ZrNi3As2 (space group C2/m) was studied in r2SCAN+rVV10, where its magnetic moment equals 0.00 Bohr magnetons per atom. MgZnNiMnTi4O12 (space group No. 1) was studied in r2SCAN+U, where its magnetic moment equals 0.00 Bohr magnetons per atom. Mg16Co15PbGe16 (space group No. 121) was studied in r²SCAN (remark: the magnetic order is undecided), where its magnetic moment equals 0.00 Bohr magnetons per atom. Within r2SCAN+U, Cs2Mo3O10 (space group No. 15) is found to have a magnetic moment of 0.00 Bohr magnetons per atom. Hf3Mn8Al (space group No. 156) was studied in r²SCAN, where its magnetic moment equals 0.00 Bohr magnetons per atom. Within r2SCAN+rVV10, SrSn2 (space group No. 164) is found to have a magnetic moment of 0.00 Bohr magnetons per atom. Within r2SCAN+rVV10, Tb32CdPo31 (space group No. 221) (remark: 4f moments left out) is found to have a magnetic moment of 0.00 Bohr magnetons per atom. BiSe2 (bismuth diselenide) (space group No. 12) was studied in optB86b-vdW, where its magnetic moment equals 0.00 Bohr magnetons per atom.